Calculated properties

amorphous Al55La29Nb16 oxide; r2SCAN+rVV10 (remark: a learned potential made the glass; this method failed its lab check; its conductivities tend to be low); Allen-Feldman thermal conductivity (100 K): 0.411 W/(m K); Allen-Feldman thermal conductivity (150 K): 0.584 W/(m K); Allen-Feldman thermal conductivity (200 K): 0.710 W/(m K); Allen-Feldman thermal conductivity (250 K): 0.803 W/(m K); Allen-Feldman thermal conductivity (400 K): 0.955 W/(m K); Allen-Feldman thermal conductivity (500 K): 1.00 W/(m K)
non-crystalline (ZnO)<sub>0.511</sub>(SnO<sub>2</sub>)<sub>0.402</sub>(Ga<sub>2</sub>O<sub>3</sub>)<sub>0.087</sub>; r2SCAN+rVV10 (remark: a learned potential made the glass; this method failed its lab check; its conductivities tend to be low); Allen-Feldman thermal conductivity (600 K): 0.929 W/(m K)
non-crystalline As<sub>26</sub>Te<sub>50</sub>Se<sub>24</sub> (at.%); r2SCAN+rVV10 (remark: a learned potential made the glass; this method failed its lab check; its conductivities tend to be low); Allen-Feldman thermal conductivity (100 K): 0.124 W/(m K); Allen-Feldman thermal conductivity (150 K): 0.128 W/(m K); Allen-Feldman thermal conductivity (200 K): 0.130 W/(m K); Allen-Feldman thermal conductivity (250 K): 0.131 W/(m K); Allen-Feldman thermal conductivity (400 K): 0.132 W/(m K); Allen-Feldman thermal conductivity (500 K): 0.132 W/(m K)
amorphous Sn67Al33 oxide; r2SCAN+rVV10 (remark: a learned potential made the glass; this method failed its lab check; its conductivities tend to be low); Allen-Feldman thermal conductivity (100 K): 0.420 W/(m K); Allen-Feldman thermal conductivity (150 K): 0.596 W/(m K); Allen-Feldman thermal conductivity (200 K): 0.726 W/(m K); Allen-Feldman thermal conductivity (250 K): 0.821 W/(m K); Allen-Feldman thermal conductivity (400 K): 0.976 W/(m K); Allen-Feldman thermal conductivity (500 K): 1.02 W/(m K)
non-crystalline B<sub>30</sub>C<sub>56</sub>N<sub>14</sub> (at.%, 2.801 g/cc); r2SCAN+rVV10 (remark: a learned potential made the glass; this method failed its lab check; its conductivities tend to be low); Allen-Feldman thermal conductivity (100 K): 0.462 W/(m K); Allen-Feldman thermal conductivity (150 K): 0.875 W/(m K); Allen-Feldman thermal conductivity (200 K): 1.29 W/(m K); Allen-Feldman thermal conductivity (250 K): 1.67 W/(m K); Allen-Feldman thermal conductivity (400 K): 2.45 W/(m K); Allen-Feldman thermal conductivity (500 K): 2.76 W/(m K)
non-crystalline (ZnO)<sub>0.76</sub>(HfO<sub>2</sub>)<sub>0.24</sub>; r2SCAN+rVV10 (remark: a learned potential made the glass; this method failed its lab check; its conductivities tend to be low); Allen-Feldman thermal conductivity (100 K): 0.425 W/(m K); Allen-Feldman thermal conductivity (150 K): 0.551 W/(m K); Allen-Feldman thermal conductivity (200 K): 0.638 W/(m K); Allen-Feldman thermal conductivity (250 K): 0.699 W/(m K); Allen-Feldman thermal conductivity (400 K): 0.792 W/(m K); Allen-Feldman thermal conductivity (500 K): 0.819 W/(m K)
non-crystalline As<sub>49</sub>Te<sub>51</sub> (at.%); r2SCAN+rVV10 (remark: a learned potential made the glass; this method failed its lab check; its conductivities tend to be low); Allen-Feldman thermal conductivity (600 K): 0.138 W/(m K)
non-crystalline (ZnO)<sub>0.8</sub>(WO<sub>3</sub>)<sub>0.2</sub>; r2SCAN+rVV10 (remark: a learned potential made the glass; this method failed its lab check; its conductivities tend to be low); Allen-Feldman thermal conductivity (600 K): 0.688 W/(m K)
non-crystalline Si<sub>51</sub>C<sub>28</sub>N<sub>15</sub>H<sub>6</sub> (2.191 g/cc); r2SCAN+rVV10 (remark: a learned potential made the glass; this method failed its lab check; its conductivities tend to be low); Allen-Feldman thermal conductivity (100 K): 0.346 W/(m K); Allen-Feldman thermal conductivity (150 K): 0.521 W/(m K); Allen-Feldman thermal conductivity (200 K): 0.644 W/(m K); Allen-Feldman thermal conductivity (250 K): 0.728 W/(m K); Allen-Feldman thermal conductivity (400 K): 0.863 W/(m K); Allen-Feldman thermal conductivity (500 K): 0.905 W/(m K)
non-crystalline (TiO<sub>2</sub>)<sub>0.718</sub>(Nb<sub>2</sub>O<sub>5</sub>)<sub>0.282</sub>; r2SCAN+rVV10 (remark: a learned potential made the glass; this method failed its lab check; its conductivities tend to be low); Allen-Feldman thermal conductivity (100 K): 0.449 W/(m K); Allen-Feldman thermal conductivity (150 K): 0.634 W/(m K); Allen-Feldman thermal conductivity (200 K): 0.768 W/(m K); Allen-Feldman thermal conductivity (250 K): 0.864 W/(m K); Allen-Feldman thermal conductivity (400 K): 1.02 W/(m K); Allen-Feldman thermal conductivity (500 K): 1.07 W/(m K)
amorphous Hf64Si30Ti6 oxide; r2SCAN+rVV10 (remark: a learned potential made the glass; this method failed its lab check; its conductivities tend to be low); Allen-Feldman thermal conductivity (100 K): 0.327 W/(m K); Allen-Feldman thermal conductivity (150 K): 0.451 W/(m K); Allen-Feldman thermal conductivity (200 K): 0.544 W/(m K); Allen-Feldman thermal conductivity (250 K): 0.613 W/(m K); Allen-Feldman thermal conductivity (400 K): 0.732 W/(m K); Allen-Feldman thermal conductivity (500 K): 0.771 W/(m K)
non-crystalline Ge<sub>14</sub>As<sub>26</sub>S<sub>60</sub> (at.%); r2SCAN+rVV10 (remark: a learned potential made the glass; this method failed its lab check; its conductivities tend to be low); Allen-Feldman thermal conductivity (600 K): 0.198 W/(m K)
non-crystalline Si<sub>0.65</sub>Y<sub>0.27</sub>Al<sub>0.08</sub>O<sub>1.327</sub>N<sub>0.332</sub>; r2SCAN+rVV10 (remark: a learned potential made the glass; this method failed its lab check; its conductivities tend to be low); Allen-Feldman thermal conductivity (100 K): 0.416 W/(m K); Allen-Feldman thermal conductivity (150 K): 0.583 W/(m K); Allen-Feldman thermal conductivity (200 K): 0.702 W/(m K); Allen-Feldman thermal conductivity (250 K): 0.789 W/(m K); Allen-Feldman thermal conductivity (400 K): 0.940 W/(m K); Allen-Feldman thermal conductivity (500 K): 0.994 W/(m K)
non-crystalline (SnO<sub>2</sub>)<sub>0.396</sub>(ZrO<sub>2</sub>)<sub>0.286</sub>(MgO)<sub>0.22</sub>(Ga<sub>2</sub>O<sub>3</sub>)<sub>0.099</sub>; r2SCAN+rVV10 (remark: a learned potential made the glass; this method failed its lab check; its conductivities tend to be low); Allen-Feldman thermal conductivity (600 K): 1.05 W/(m K)
non-crystalline Ge<sub>20</sub>Si<sub>14</sub>Sb<sub>20</sub>Te<sub>46</sub> (at.%); r2SCAN+rVV10 (remark: a learned potential made the glass; this method failed its lab check; its conductivities tend to be low); Allen-Feldman thermal conductivity (600 K): 0.136 W/(m K)
amorphous Si64Ti25Al11 oxide; r2SCAN+rVV10 (remark: a learned potential made the glass; this method failed its lab check; its conductivities tend to be low); Allen-Feldman thermal conductivity (600 K): 1.06 W/(m K)
non-crystalline As<sub>37</sub>Se<sub>24</sub>S<sub>39</sub> (at.%); r2SCAN+rVV10 (remark: a learned potential made the glass; this method failed its lab check; its conductivities tend to be low); Allen-Feldman thermal conductivity (600 K): 0.160 W/(m K)
non-crystalline (MgO)<sub>0.328</sub>(ZnO)<sub>0.328</sub>(Ga<sub>2</sub>O<sub>3</sub>)<sub>0.13</sub>(HfO<sub>2</sub>)<sub>0.215</sub>; r2SCAN+rVV10 (remark: a learned potential made the glass; this method failed its lab check; its conductivities tend to be low); Allen-Feldman thermal conductivity (100 K): 0.411 W/(m K); Allen-Feldman thermal conductivity (150 K): 0.566 W/(m K); Allen-Feldman thermal conductivity (200 K): 0.676 W/(m K); Allen-Feldman thermal conductivity (250 K): 0.753 W/(m K); Allen-Feldman thermal conductivity (400 K): 0.873 W/(m K); Allen-Feldman thermal conductivity (500 K): 0.909 W/(m K)
amorphous Ge32Sn11Se29Te28; r2SCAN+rVV10 (remark: a learned potential made the glass; this method failed its lab check; its conductivities tend to be low); Allen-Feldman thermal conductivity (600 K): 0.162 W/(m K)
non-crystalline Sb<sub>39</sub>Te<sub>21</sub>Se<sub>40</sub> (at.%); r2SCAN+rVV10 (remark: a learned potential made the glass; this method failed its lab check; its conductivities tend to be low); Allen-Feldman thermal conductivity (600 K): 0.176 W/(m K)
non-crystalline (HfO<sub>2</sub>)<sub>0.59</sub>(SiO<sub>2</sub>)<sub>0.41</sub>; r2SCAN+rVV10 (remark: a learned potential made the glass; this method failed its lab check; its conductivities tend to be low); Allen-Feldman thermal conductivity (600 K): 0.752 W/(m K)
non-crystalline Al<sub>0.68</sub>Mg<sub>0.32</sub>O<sub>1.025</sub>N<sub>0.21</sub>; r2SCAN+rVV10 (remark: a learned potential made the glass; this method failed its lab check; its conductivities tend to be low); Allen-Feldman thermal conductivity (100 K): 0.590 W/(m K); Allen-Feldman thermal conductivity (150 K): 0.925 W/(m K); Allen-Feldman thermal conductivity (200 K): 1.17 W/(m K); Allen-Feldman thermal conductivity (250 K): 1.34 W/(m K); Allen-Feldman thermal conductivity (400 K): 1.63 W/(m K); Allen-Feldman thermal conductivity (500 K): 1.72 W/(m K)
non-crystalline (HfO<sub>2</sub>)<sub>0.936</sub>(Y<sub>2</sub>O<sub>3</sub>)<sub>0.064</sub>; r2SCAN+rVV10 (remark: a learned potential made the glass; this method failed its lab check; its conductivities tend to be low); Allen-Feldman thermal conductivity (100 K): 0.414 W/(m K); Allen-Feldman thermal conductivity (150 K): 0.573 W/(m K); Allen-Feldman thermal conductivity (200 K): 0.693 W/(m K); Allen-Feldman thermal conductivity (250 K): 0.780 W/(m K); Allen-Feldman thermal conductivity (400 K): 0.920 W/(m K); Allen-Feldman thermal conductivity (500 K): 0.964 W/(m K)
non-crystalline (ZnO)<sub>0.784</sub>(In<sub>2</sub>O<sub>3</sub>)<sub>0.136</sub>(WO<sub>3</sub>)<sub>0.08</sub>; r2SCAN+rVV10 (remark: a learned potential made the glass; this method failed its lab check; its conductivities tend to be low); Allen-Feldman thermal conductivity (100 K): 0.439 W/(m K); Allen-Feldman thermal conductivity (150 K): 0.558 W/(m K); Allen-Feldman thermal conductivity (200 K): 0.637 W/(m K); Allen-Feldman thermal conductivity (250 K): 0.690 W/(m K); Allen-Feldman thermal conductivity (400 K): 0.770 W/(m K); Allen-Feldman thermal conductivity (500 K): 0.793 W/(m K)
amorphous 50.4In2O3-33.1ZnO-7.1Ga2O3-9.4SnO2 (mol%); r2SCAN+rVV10 (remark: a learned potential made the glass; this method failed its lab check; its conductivities tend to be low); Allen-Feldman thermal conductivity (600 K): 0.915 W/(m K)
non-crystalline In<sub>13</sub>Se<sub>87</sub> (at.%); r2SCAN+rVV10 (remark: a learned potential made the glass; this method failed its lab check; its conductivities tend to be low); Allen-Feldman thermal conductivity (100 K): 0.131 W/(m K); Allen-Feldman thermal conductivity (150 K): 0.137 W/(m K); Allen-Feldman thermal conductivity (200 K): 0.140 W/(m K); Allen-Feldman thermal conductivity (250 K): 0.141 W/(m K); Allen-Feldman thermal conductivity (400 K): 0.142 W/(m K); Allen-Feldman thermal conductivity (500 K): 0.143 W/(m K)
non-crystalline Si<sub>12</sub>Te<sub>49</sub>Se<sub>39</sub> (at.%); r2SCAN+rVV10 (remark: a learned potential made the glass; this method failed its lab check; its conductivities tend to be low); Allen-Feldman thermal conductivity (600 K): 0.129 W/(m K)
non-crystalline Ge<sub>33</sub>S<sub>67</sub> (at.%); r2SCAN+rVV10 (remark: a learned potential made the glass; this method failed its lab check; its conductivities tend to be low); Allen-Feldman thermal conductivity (600 K): 0.232 W/(m K)
non-crystalline (SiO<sub>2</sub>)<sub>0.851</sub>(Al<sub>2</sub>O<sub>3</sub>)<sub>0.149</sub>; r2SCAN+rVV10 (remark: a learned potential made the glass; the cells have voids; this method failed its lab check; its conductivities tend to be low); Allen-Feldman thermal conductivity (600 K): 1.10 W/(m K)
non-crystalline (La<sub>2</sub>O<sub>3</sub>)<sub>0.444</sub>(TiO<sub>2</sub>)<sub>0.421</sub>(Al<sub>2</sub>O<sub>3</sub>)<sub>0.06</sub>(HfO<sub>2</sub>)<sub>0.075</sub>; r2SCAN+rVV10 (remark: a learned potential made the glass; this method failed its lab check; its conductivities tend to be low); Allen-Feldman thermal conductivity (100 K): 0.406 W/(m K); Allen-Feldman thermal conductivity (150 K): 0.549 W/(m K); Allen-Feldman thermal conductivity (200 K): 0.650 W/(m K); Allen-Feldman thermal conductivity (250 K): 0.720 W/(m K); Allen-Feldman thermal conductivity (400 K): 0.828 W/(m K); Allen-Feldman thermal conductivity (500 K): 0.860 W/(m K)
non-crystalline As<sub>13</sub>Sb<sub>17</sub>Te<sub>70</sub> (at.%); r2SCAN+rVV10 (remark: a learned potential made the glass; this method failed its lab check; its conductivities tend to be low); Allen-Feldman thermal conductivity (100 K): 0.135 W/(m K); Allen-Feldman thermal conductivity (150 K): 0.140 W/(m K); Allen-Feldman thermal conductivity (200 K): 0.141 W/(m K); Allen-Feldman thermal conductivity (250 K): 0.142 W/(m K); Allen-Feldman thermal conductivity (400 K): 0.143 W/(m K); Allen-Feldman thermal conductivity (500 K): 0.144 W/(m K)
non-crystalline (ZrO<sub>2</sub>)<sub>0.39</sub>(TeO<sub>2</sub>)<sub>0.61</sub>; r2SCAN+rVV10 (remark: a learned potential made the glass; this method failed its lab check; its conductivities tend to be low); Allen-Feldman thermal conductivity (100 K): 0.311 W/(m K); Allen-Feldman thermal conductivity (150 K): 0.412 W/(m K); Allen-Feldman thermal conductivity (200 K): 0.484 W/(m K); Allen-Feldman thermal conductivity (250 K): 0.536 W/(m K); Allen-Feldman thermal conductivity (400 K): 0.622 W/(m K); Allen-Feldman thermal conductivity (500 K): 0.650 W/(m K)